Computed values

Compound; Space group; Case; Functional; Result
CdZnSe2; I-42d; (101) surface, ending in half a plane of Se over Zn; r2SCAN+rVV10; Δz of surface Se (positive away from the slab center) 0.17 Å
CO2; P42/mnm; (001) surface, ending in half a plane of CO2 over CO2; r2SCAN+rVV10; "Δz of surface C (positive away from the slab center) 0.03 Å; Δz of surface O (positive away from the slab center) 0.04 Å"
tetragonal Ga₂PtTi₃(100); P4/mmm, tetragonal; terminated by half a layer of PtGa₂, with 3 Ti beneath; r²SCAN; "Δz of surface Ga (positive away from the slab center) -0.09 Å; Δz of surface Pt (positive away from the slab center) 0.20 Å"
Pt5Al3; Pbam; (100) surface, ending in Pt over Al; r²SCAN; Δz of surface Pt (positive away from the slab center) -0.36 Å
tetragonal BiOSe(103); I4/mmm, tetragonal; OSe-terminated, with 2 Bi beneath; r²SCAN; "Δz of surface Se (positive away from the slab center) 0.07 Å; Δz of surface O (positive away from the slab center) -0.28 Å"
trigonal Ru₂BiO₆(10-11); P-31m, trigonal; O-terminated, with O and Ru beneath; r²SCAN; Δz of surface O (positive away from the slab center) -0.12 Å
trigonal Zn₂SrAs₂(0001); P-3m1, trigonal; Zn-terminated, with As beneath; r²SCAN; Δz of surface Zn (positive away from the slab center) -0.25 Å
monoclinic Ag₅YBa₂S₆(010); C2/m, monoclinic; Ag5YBa2S6-terminated, with Ag5YBa2S6 beneath; r²SCAN; "Δz of surface Ba (positive away from the slab center) -0.10 Å; Δz of surface Y (positive away from the slab center) -0.49 Å"
rucklidgeite (Bi₂PbTe₄); -; (0001)-oriented surface, Te-terminated, with Bi beneath; r2SCAN+rVV10; Δz of surface Te (positive away from the slab center) -0.02 Å
orthorhombic dilanthanum trisulfide(201); Pnma, orthorhombic; terminated by La (out of LaS), with half a layer of S, S (out of LaS), S, La (out of LaS), S, half a layer of S, S (out of LaS) and 4 La beneath; r2SCAN+rVV10; Δz of surface La (positive away from the slab center) -0.41 Å
rhombohedral InHgAsSe(11-20); R3m, rhombohedral; InHgAsSe-terminated, with InHgAsSe beneath; r2SCAN+rVV10; "Δz of surface In (positive away from the slab center) -0.52 Å; Δz of surface As (positive away from the slab center) 0.31 Å; Δz of surface Se (positive away from the slab center) 0.18 Å; Δz of surface Hg (positive away from the slab center) -0.58 Å"
NaHF2; Pnnm; (010) surface, ending in F over NaH; r²SCAN; Δz of surface F (positive away from the slab center) -0.06 Å
triclinic CoPO₃F·3H₂O(101); P-1, triclinic; O-terminated, with FH beneath; r2SCAN+U+rVV10; Δz of surface O (positive away from the slab center) -0.09 Å
epsilon-diiron nitride(11-21); P-31m, trigonal; terminated by half a layer of N, with 3 Fe beneath; r²SCAN; Δz of surface N (positive away from the slab center) -0.31 Å
D019 Fe₃Ge(0001); P6₃/mmc, hexagonal; Fe₃Ge-terminated, with Fe₃Ge beneath; r²SCAN; "Δz of surface Fe (positive away from the slab center) -0.06 Å; Δz of surface Ge (positive away from the slab center) 0.23 Å"
SrLaZn10; Pmmm; (001) surface, ending in half a plane of SrZn over Zn; r²SCAN; "Δz of surface Sr (positive away from the slab center) -0.08 Å; Δz of surface Zn (positive away from the slab center) -0.27 Å"
SrMg4Ga2; Cmmm; (001) surface, ending in half a plane of SrMg2 over Mg2Ga2; r²SCAN; "Δz of surface Sr (positive away from the slab center) -0.39 Å; Δz of surface Mg (positive away from the slab center) -0.36 Å"
LaBi; Fm-3m; (111) surface, ending in half a plane of La over Bi; r2SCAN+rVV10; Δz of surface La (positive away from the slab center) -0.44 Å
monoclinic Ta₃YN₆(10-3); P2₁/m, monoclinic; N-terminated, with N and N beneath; r²SCAN; Δz of surface N (positive away from the slab center) -0.19 Å
hexagonal Ti₄Y₂Ba₆O₁₇(10-10); P6₃/mmc, hexagonal; terminated by 2 O (out of Ba₄Ti₄O₆), with 2 O, Ba₄Ti₄O₄ (out of Ba₄Ti₄O₆) and 8 O beneath; r²SCAN; Δz of surface O (positive away from the slab center) -0.47 Å
chalcostibite-type copper antimony diselenide(001); -; Sb-terminated, with Se beneath; r2SCAN+rVV10; Δz of surface Sb (positive away from the slab center) -0.14 Å
Zr5Pt3; P63/mcm; (10-11) surface, ending in half a plane of ZrPt over Zr; r²SCAN; "Δz of surface Pt (positive away from the slab center) -0.30 Å; Δz of surface Zr (positive away from the slab center) -0.40 Å"
Y2Rh2In3; C2/m; (31-1) surface, ending in Rh over Y; r²SCAN; Δz of surface Rh (positive away from the slab center) -0.37 Å
YNi6Si6; P-4b2; (001) surface, ending in half a plane of Y over 2 Si; r²SCAN; Δz of surface Y (positive away from the slab center) -0.39 Å